1. Cu2YGaS4 in I-4, No. 82: DFT-PBEsol electron band mass 0.27 mₑ